{"compound": "Au₃Cu", "system": "slab model of the (0001) surface, t_film ≈ 12 Å, surface ∥ parent {0001}_hex", "method": "HSE06", "calculated energy band gap [eV]": 0.00}
{"compound": "Cs2PtP2", "space_group": "C2/c", "system": "As substituting for P, 1 in 12", "method": "PBEsol", "ΔE_sub [eV]": 0.15}
{"compound": "PdPt₁₁Te₆", "space_group": "P1", "system": "long dopant–dopant distance", "method": "PET-OMAD-S (machine-learned potential)", "remark": "doubtful: it relaxed to a cell whose proportions differ from the given one's by over 8%", "pair binding energy (negative = bound) [eV]": 0.108}
{"compound": "AgZn₄", "space_group": "Immm", "system": "(001)-oriented surface, 6.8 Å slab", "method": "OFR2", "density of electronic states g(E) within roughly 0.2 eV on either side of the Fermi level [states/eV per atom]": 0.358}
{"compound": "AsHRb₂Zn", "space_group": "P2₁/m", "method": "r²SCAN", "lattice constant a [angstrom]": 7.203, "b [angstrom]": 4.204, "cell parameter along the c axis [angstrom]": 10.02}
{"compound": "Ag₃Mg", "space_group": "C2/m", "system": "neutral Mg antisite on the Ag site (Mg_Ag) (site 3 of 3), 32-atom host supercell", "method": "r2SCAN+SOC", "density of electronic states g(E) within roughly 0.4 eV on either side of the Fermi level [states/eV per atom]": 0.264}
{"compound": "Sn3Ge2SiN8", "space_group": "R3m", "system": "neutral N vacancy (site 4 of 4), 56-atom cell, from the pure elements", "method": "LDA", "remark": "doubtful: it includes the strain energy of another functional's geometry", "defect formation enthalpy ΔHf [eV]": 2.12}
{"compound": "Al₆CuNi₃", "space_group": "P3m1", "method": "r²SCAN", "lattice constant a [angstrom]": 4.029, "cell parameter along the c axis [angstrom]": 9.777}
{"compound": "As₂HgSn", "space_group": "I-42d", "system": "neutral As antisite on the Hg site (As_Hg), 32-atom host supercell", "method": "HSE06", "calculated occupied-unoccupied gap [eV]": 0.000}
{"compound": "BaMgO2", "space_group": "Pnma", "system": "(010) surface, 6.9 Å film", "method": "HISS", "remark": "doubtful: the cells may differ in a second way, such as a distortion that only some of them made, so their differences needn't come from the stated change", "ionization potential (IP) [eV]": 6.02}
{"compound": "LaGa3", "space_group": "C2/m", "method": "PBEsol+D3(BJ)", "density of electronic states g(E) within roughly 0.2 eV on either side of the Fermi level [states/eV per atom]": 0.250}
{"compound": "SeV₂", "space_group": "P4/nmm", "system": "ultrathin sheet, 2 monolayers", "method": "PBEsol+DMFT", "maximum PM-phase persistent d-shell moment [μ_B]": 0.293, "largest unscreened (instantaneous) d-shell local moment [μ_B]": 1.907, "quasiparticle mass enhancement 1/Z": 1.307}
{"compound": "NaAg2Tl3S6", "space_group": "C2/m", "method": "PBEsol", "mean bond length at the Ag site for 6-fold coordination [angstrom]": 2.686, "mean bond length at the Na site for 6-fold coordination [angstrom]": 2.801}
{"compound": "GaIn₅Sb₆", "space_group": "P2", "system": "neutral In vacancy (V_In) (site 1 of 3), 24-atom host supercell", "method": "r2SCAN+D3(BJ)", "calculated occupied-unoccupied gap [eV]": 0.000}
{"compound": "SnTi₃", "system": "slab model of the (110) surface, thickness of about 10 Å, with substitution of the outermost Sn by Pb", "method": "PBEsol", "average nearest-neighbour interatomic distance [angstrom]": 2.787, "out-of-plane distance between the outermost atoms [angstrom]": 8.781, "nearest-neighbor distance between a substituted site and the rest of the film [angstrom]": 2.954}
{"compound": "TiSnPt2Se8", "space_group": "Cm", "system": "sheet, 3 layers", "method": "mBEEF", "remark": "doubtful: the reference from which the result counts may be unsound", "electron affinity (EA) [eV]": 5.02}
{"compound": "Ag₂MgS₄Sn", "space_group": "P-42m", "system": "Cl dopant on a S site (Cl_S), on 1 of 16 sublattice sites", "method": "BLYP", "total spin moment per cell [μ_B]": 0.967, "maximum spin magnetic moment on a single atom [μ_B]": 0.285}
{"compound": "GaSb₂Y₆", "space_group": "P-62m", "system": "(10-10)-oriented surface, 21.2 Å slab", "method": "PBEsol", "density of electronic states g(E) within roughly 0.2 eV on either side of the Fermi level [states/eV per atom]": 1.442}
{"compound": "As₂CoP₂Rh", "space_group": "Pc", "method": "MACE-MPA-0 (machine-learned potential)", "compression modulus [GPa]": 161}
{"compound": "MoReS₆Ta", "system": "ultrathin sheet", "method": "r²SCAN", "lattice constant a [angstrom]": 3.205, "b [angstrom]": 16.63, "out-of-plane distance between the outermost atoms [angstrom]": 3.153}
{"compound": "Fe₃Ni₂PdPt₃", "space_group": "Cm", "method": "r²SCAN", "average volume per atom [A^3/atom]": 13.4}
{"compound": "PdPtScZr", "space_group": "F-43m", "system": "(110)-oriented surface, 4.6 Å slab", "method": "WC", "remark": "doubtful: it includes the strain energy of another functional's geometry", "surface energy [J/m^2]": 1.50}
{"compound": "CdSc₂Se₄", "space_group": "I4₁/amd", "system": "Ca dopant on a Sc site (Ca_Sc), on 1 of 8 sublattice sites", "method": "MACE-MPA-0 (machine-learned potential)", "ΔE_sub [eV]": 0.58}
{"compound": "Cu₄W", "space_group": "Pm", "system": "neutral O interstitial defect (Oᵢ), 30-atom host supercell", "method": "BEEF-vdW", "density of electronic states g(E) within roughly 0.4 eV on either side of the Fermi level [states/eV per atom]": 0.498}